DFT results

* a-InGaO (In:Ga = 1:1), O atom (bonded to 2 In and 2 Ga at 1.88 to 2.37 Å), pristine, quenched model 3: LAK on r2SCAN geometries (remark: such values missed their lab check; a learned potential made the glass) ¹⁷O quadrupole coupling C_Q (eQV_zz/h) -2.18 MHz
* amorphous phase of In-Ga-Zn-O with 3:1:2 cation stoichiometry, O atom (bonded to 1 Ga and 2 Zn; 3.82 Å from the defect) at interstitial H (charge +1; as a hydroxyl; nearest metals Zn at 2.2 Å, Ga at 2.5 Å, Ga at 2.8 Å, Zn at 2.8 Å and In at 3.0 Å): r2SCAN (remark: such values missed their lab check; a learned potential made the glass) ¹⁷O quadrupole coupling C_Q (eQV_zz/h) 2.06 MHz, quadrupole asymmetry parameter η 0.88
* a-GaZnO (Ga:Zn = 2:1), O atom (bonded to 3 Ga; 2.68 Å from the defect) at interstitial H (charge -1; as H on metal; nearest metals Ga at 1.7 Å, Ga at 1.8 Å, Ga at 3.2 Å, Ga at 3.3 Å and Ga at 3.6 Å): LAK on r2SCAN geometries (remark: such values missed their lab check; a learned potential made the glass; usually not the lowest form at this charge; includes a lasting rearrangement of the glass) ¹⁷O quadrupole coupling C_Q (eQV_zz/h) 5.61 MHz
* amorphous In-Ga-Zn oxide (In:Ga:Zn = 2:3:1), O atom (bonded to 2 In, 1 Ga and 1 Zn; 3.24 Å from the defect) at an O vacancy (charge 0; the missing O was bonded to 2 In and 1 Ga; nearest metals In at 2.2 Å, In at 2.3 Å, Ga at 2.9 Å, In at 3.0 Å and Zn at 3.4 Å): LAK on r2SCAN geometries (remark: such values missed their lab check; a learned potential made the glass; it may ionize in a larger cell) ¹⁷O quadrupole coupling C_Q (eQV_zz/h) -2.86 MHz
* InGaZnO4 (amorphous), O atom (bonded to 1 In and 2 Ga; 3.83 Å from the defect) at interstitial H (charge -1; as a hydroxyl; nearest metals Zn at 2.4 Å, In at 2.6 Å, In at 2.6 Å, Zn at 2.8 Å and In at 3.2 Å): HSE06 on r2SCAN geometries (remark: such values missed their lab check; a learned potential made the glass; it may ionize in a larger cell; metals trap two of the electrons, and in HSE06 such forms are almost never as stable as charge +1; includes a lasting rearrangement of the glass) ¹⁷O quadrupole coupling C_Q (eQV_zz/h) 5.36 MHz
* amorphous In-Ga oxide (In:Ga = 3:1), O atom (bonded to 4 In at 2.11 to 2.28 Å), defect-free, quenched sample 4: HSE06 on r2SCAN geometries (remark: such values missed their lab check; a learned potential made the glass) ¹⁷O quadrupole coupling C_Q (eQV_zz/h) -2.08 MHz
* amorphous Ga2O3, O atom (bonded to 3 Ga; 3.31 Å from the defect) at an O vacancy holding one H (charge -1; as H on metal; the missing O was bonded to 3 Ga; nearest metals Ga at 1.8 Å, Ga at 1.9 Å, Ga at 2.4 Å, Ga at 3.3 Å and Ga at 3.6 Å): r2SCAN (remark: such values missed their lab check; a learned potential made the glass; metals trap two of the electrons, and in HSE06 such forms are almost never as stable as charge +1) ¹⁷O quadrupole coupling C_Q (eQV_zz/h) 5.54 MHz, quadrupole asymmetry parameter η 0.28
* amorphous phase of In-Ga-Zn-O with 1:1:4 cation stoichiometry, O atom (bonded to 1 In and 2 Zn; to 1 In and 3 Zn without the defect; 2.42 Å from the defect) at interstitial H (charge -1; as a hydroxyl; nearest metals Zn at 2.4 Å, Zn at 2.6 Å, Zn at 2.6 Å, Ga at 2.7 Å and In at 2.7 Å): LAK on r2SCAN geometries (remark: such values missed their lab check; a learned potential made the glass; the structure isn't a minimum in HSE06; it may ionize in a larger cell; metals trap two of the electrons, and in HSE06 such forms are almost never as stable as charge +1) ¹⁷O quadrupole coupling C_Q (eQV_zz/h) -3.22 MHz